First-principles data

According to r²SCAN, Ir2Ni6TaSi3 (Pm) has an average Ta-site bond length (10 nearest neighbors) of 2.573 Å.
At the r²SCAN level, NbSi₅TaW₂ (Cm) shows an average Ta-site bond length (10 nearest neighbors) of 2.781 Å.